First-principles data

compound, space group, method, formation energy from the elements [eV atom⁻¹]
Ni2PdSe2, "I4/mmm, no. 139", r2SCAN, -0.28
SrInBi2, P4/mmm, r2SCAN, -0.49
GaSb3Se6, "P2_1/m, no. 11", r²SCAN+rVV10, -0.35
CsLa2CuSe4, Cmcm, HSE06, -1.80